Simulation summary

Formula  Symmetry  System  Method  Remark  Result
AuLiCuPSe4  I-4  +1% uniaxial strain along [001]  PBEsol  without LO-TO splitting  highest zone-center phonon 378 cm⁻¹
cubic CsRbTe  #216  -  AFQMC  -  volume 54 Å³ per atom
Pb2SnSSe2  Imm2  -  SevenNet-l3i5 (machine-learned potential)  -  formation energy -0.5 eV per atom
monoclinic Ba2Nb2O7  #12  -  BEEF-vdW  doubtful  hole mass (harmonic mean over directions) 3.133 m_e
tetragonal Cd2SnSiP4  #82  -1.2% (110) biaxial strain  r2SCAN  -  volume 23 Å³ per atom
Nb2GaP  R-3m  on the lattice of Zr2GaP  r2SCAN  -  mean distance to the nearest neighbour 2.609 Å; mean distance from the Nb site to its 6 nearest neighbours 2.699 Å
rhombohedral In3Al2Sb3As2  #160  1.5 GPa  PET-OMat-S (machine-learned potential)  -  lowest optical phonon at the zone centre (negative if imaginary) 25.24 cm⁻¹
1T-hafnium diselenide  #164  uniaxially strained by -0.8% along [1-100]  vdW-DF3-opt1  -  energy relative to the unstrained cell 0.578 meV/atom; uniaxial stress, positive in tension -0.934 GPa
cubic TiNiCuAl  #216  -  PET-OMAD-S (machine-learned potential)  -  shear modulus (Hill average) 59.98 GPa; Young's modulus (Hill average) 158.7 GPa; elastic constant C11 189.3 GPa; elastic constant C12 129.2 GPa; elastic constant C44 94.99 GPa; Poisson's ratio (Hill average) 0.323
cubic PtAg3  #221  -  vdW-DF2  -  density of states within about 0.2 eV of the Fermi level 0.287 states/eV per atom; mean Fermi velocity 9.825 10⁵ m/s
B2 TiRu  #221  -  PBEsol+SOC  -  density of states within about 0.2 eV of the Fermi level 0.253 states/eV per atom
Li2BaSnTe2Se2  Fmm2  -  r2SCAN  -  hole mass (harmonic mean over directions) 0.683 m_e; shear modulus (Hill average) 14.33 GPa; Young's modulus (Hill average) 36.70 GPa; Poisson's ratio (Hill average) 0.281; longitudinal speed of sound in a polycrystal 3.181 km/s